| Formula | Space group | Case | Functional | Remark | γ_surf [J/m²] |
|---|---|---|---|---|---|
| Sr₄LiSbS₃ (101̄3) | P6₃/mmc, no. 194 | - | r²SCAN+rVV10 | may be polar | 0.94 |
| AlZn₂Mg₄LiTe₈ (112) | I4̄m2, no. 119 | - | r2SCAN | - | 0.27 |
| pyrochlore Ta₂Pb₂O₇ (111) | - | - | r²SCAN+rVV10 | - | 0.85 |
| Zr₂CO (101̄7) | R3̄m, no. 166 | - | r2SCAN | - | 1.75 |
| NaAl2SnP3 | R3m | (11-20) surface | r²SCAN+rVV10 | - | 1.00 |
| Hf2GaAl | P21/c | (010) surface | r2SCAN | - | 1.79 |
| Pt₂Cr (001) | I4/mmm, no. 139 | - | r2SCAN | - | 1.61 |
| LaGa4Ge2 | C2 | (100) surface | r2SCAN | - | 0.55 |
| B₈SbAs₅P₂ (012) | Pm, no. 6 | - | r2SCAN | - | 1.30 |
| Ir₂Mn (010) | Cmcm, no. 63 | - | r2SCAN | - | 2.31 |
| MgTe (110) | Fm3̄m, no. 225 | - | r2SCAN | - | 0.40 |
| Bi₄CuNiMg₂Y₂ (011̄5) | R3m, no. 160 | spin polarisation off | r²SCAN+rVV10 | - | 0.89 |